Simulation summary

r2SCAN run on tetragonal TaGa2Al in I4/mmm, tetragonal finished: volume-specific absorption cross-section σ_abs/V of a small sphere in H₂O (400–700 nm) = 5.7 μm²/μm³, volume-specific absorption cross-section σ_abs/V of a small sphere in H₂O (700–1350 nm) = 1.9 μm²/μm³